Computed values

compound; case; method; remark; result
hydroxylated α-Al2O3(0001) surface (15.3 bridging OH nm⁻²); reaction O-H* + Si(nPr)Cl3 → O-Si(nPr)Cl2* + HCl (first ligand exchange), in-plane supercell area 1.37 nm²; r2SCAN+rVV10; this method missed its lab check on barriers; "activation barrier (from the adsorbed state) 1.19 eV; transition-state energy (relative to the separated reactants) 0.50 eV; reverse barrier (from an intermediate) 1.31 eV; overall barrier (largest rise from any state to a later one, desorption included) 1.19 eV"
Si(111) with one Cl bonded to every outermost Si atom; etch step (*Si)3SiCl + Cl(g) → (*Si)2SiCl2 + *Si• (Cl• breaking the Si-Si back bond), 1.15 nm² slab cell; r2SCAN+rVV10; "this method missed its lab check on barriers; its electronic state is in doubt; semilocal DFT tends to lower or remove radicals' barriers; the etchant has already bound at the start; the saddle may be that of another motion"; "activation barrier (from the start of the path) 0.18 eV; overall barrier (largest rise from any state to a later one) 0.18 eV"
methylated amorphous SiO2 as a model for SiOCH, with 2.8 Si–CH3 nm⁻² and 1.4 OH nm⁻²; reaction Mo(cht)(CO)3 → Mo(cht)(CO)2* + CO (Mo(cht)(CO)3 = tricarbonyl(cycloheptatriene)molybdenum), in-plane cell area 1.45 nm²; optB88-vdW//r2SCAN+rVV10; "r2SCAN+rVV10 missed its lab check on barriers; one patch of a glass that a learned potential made; the slab may have a lower form"; "activation barrier (from the adsorbed state) 1.75 eV; transition-state energy (relative to the separated reactants) 0.75 eV"
clean Si(001)-2×1 whose outermost atomic layer is Ge; reaction Pb (adatom) + Ge (top layer) → Pb (top layer) + Ge (adatom) (an adatom's exchange into the top layer), in-plane supercell area 2.36 nm²; rev-vdW-DF2//r2SCAN+rVV10; "not checked against measurements; a spin crossing wasn't calculated; a structure isn't fully relaxed; its electronic state is in doubt"; "activation barrier 1.16 eV; reverse barrier 0.47 eV"
In2O3 glass; reaction In-O + H2O → In-OH + H-O of one molecule with one In-O bond, at the bond with the lowest-energy activated complex found; r2SCAN+rVV10; "barely checked against measurements; a learned potential made the glass; probably about 0.2 eV too low, to judge by coupled cluster on molecules; the search is unsure in glasses with a metal; the molecule may have easier ways to react; the attacked bond doesn't fully break"; activation barrier (from the molecule's lowest state beside the bond) 0.46 eV
amorphous MoO3 with 4.1 OH per nm² (a model of molybdenum's native oxide); "reaction Ru(C6H6)(chd) → C12H13Ru* + H* (by C-H scission; Ru(C6H6)(chd) = (benzene)(1,3-cyclohexadiene)ruthenium), 1.46 nm² cell"; HSE06-D3(BJ)//r2SCAN+rVV10; "r2SCAN+rVV10 missed its lab check on barriers; a lower path may exist; its electronic state is in doubt; one patch of a glass that a learned potential made"; "activation barrier (from the adsorbed state) 1.51 eV; transition-state energy (relative to the separated reactants) -0.14 eV"
clean Cu(111) surface; reaction Ru(chd)(CO)3 → Ru(CO)3* + chd* (Ru(chd)(CO)3 = tricarbonyl(1,3-cyclohexadiene)ruthenium), in-plane cell area 0.88 nm²; r2SCAN+rVV10; "this method missed its lab check on barriers; a lower path may exist; a lower, reacted state exists; crowded by its periodic images"; activation barrier (from the adsorbed state) 0.09 eV
bare Pt(111); reaction MoCp2H2 → MoH(C5H5)2* + H* (MoCp2H2 = bis(cyclopentadienyl)dihydridomolybdenum), 1.07 nm² cell; r2SCAN+rVV10; "this method missed its lab check on barriers; its electronic state is in doubt; the adsorbed molecule has a nearly broken bond"; activation barrier (from the adsorbed state) 1.04 eV
clean W(110) surface; "reaction Mo(PhEt)2 → C16H19Mo* + H* (by C-H scission; Mo(PhEt)2 = bis(ethylbenzene)molybdenum) at a full inhibitor layer of (dimethylamino)trimethylsilane (bound by SiMe3(NMe2) → SiC5H14N* + ½ H2; 2.0 per nm²), less one molecule per cell,, in-plane cell area 1.48 nm²"; rev-vdW-DF2//r2SCAN+rVV10; not checked against measurements; activation barrier (from the adsorbed state) 0.06 eV
pristine (100) surface of TiN; reaction butanal → C4H7O* + H* (by C-H scission, on the surface's metal atoms), in-plane cell area 1.16 nm²; optB88-vdW//r2SCAN+rVV10; r2SCAN+rVV10 missed its lab check on barriers; "activation barrier (from the adsorbed state) 1.06 eV; transition-state energy (relative to the separated reactants) -0.33 eV"
I-covered Mo(110) (3.6 I atoms per nm² on the terrace); etch step *MoI3 + *I → MoI4(g) (the Mo is an adatom, and takes I from the terrace), 1.12 nm² slab cell; rev-vdW-DF2//r2SCAN+rVV10; not checked against measurements; "activation barrier 0.17 eV; reverse barrier (from the adsorbed products) 0.21 eV"
otherwise clean AlN(11-20); "reaction OH* → O* + H* (decomposition of an adsorbed fragment; the group's H moves to a surface N atom that is three or more bonds from its site, and its O atom bonds to a surface Al atom that is two bonds from its site) at two bonded surface atoms (Al-OH and N-H), A_cell = 1.07 nm²"; r2SCAN+rVV10; this method missed its lab check on barriers; "activation barrier 1.37 eV; reverse barrier 0.14 eV"
amorphous TiO2 surface with 4.1 OH groups per nm² after chemisorption of Mo(CO)6 as Mo(CO)5* with elimination of CO; reaction Mo(CO)5* + H2 → Mo(CO)5(H2) (which leaves the surface), in-plane cell area 1.46 nm²; rev-vdW-DF2//r2SCAN+rVV10; "not checked against measurements; one patch of a glass that a learned potential made"; "activation barrier (from the adsorbed state) 0.70 eV; transition-state energy (relative to the separated reactants) 0.64 eV; reaction energy (from the separated reactants to the adsorbed products) 0.13 eV; reaction energy (from the separated reactants to the separated products) 0.69 eV; desorption energy of the gaseous product 0.55 eV"
otherwise H-covered 4H-SiC(11-20); "reaction H2(g) + Cl* → H* + HCl(g) (exchange with a surface group; the two bonds swap partners) at a surface Si atom, a neighbouring C bears H, 1.07 nm² cell"; r2SCAN+rVV10; not checked against measurements; "activation barrier (from the adsorbed state) 2.28 eV; transition-state energy (relative to the separated reactants) 2.23 eV; reverse barrier (from the adsorbed products) 1.40 eV"
β-Si3N4(0001) with 6.0 NH2 and 6.0 NH per nm²; "reaction N-SiH2(NEt2)* + NH3 → N-SiH2(NH2)* + HNEt2 (co-reactant's ligand exchange; following N-H* + SiH2(NEt2)2 → N-SiH2(NEt2)* + HNEt2; the grafted Si is bonded to one NH of the surface), 1.50 nm² cell"; RPBE//r2SCAN+rVV10; r2SCAN+rVV10 missed its lab check on barriers; "activation barrier (from the adsorbed state) 1.24 eV; transition-state energy (relative to the separated reactants) 1.37 eV; reverse barrier (from the adsorbed products) 1.55 eV; overall barrier (largest rise from any state to a later one, desorption included) 1.37 eV"
amorphous hydrogenated silicon carbonitride (a-SiCN:H) containing 21 at.% hydrogen (Si46N32C26H28 model); reaction Si-N + H2O → Si-OH + H-N of one molecule with one Si-N bond, at the bond with the lowest-energy activated complex found; rev-vdW-DF2 on r2SCAN+rVV10 geometries; "barely checked against measurements; the glass is a bond-switching model; this glass's gap and easiest reactions may be those of defects; probably about 0.2 eV too low, to judge by coupled cluster on molecules"; activation barrier (from the molecule's lowest state beside the bond) 0.54 eV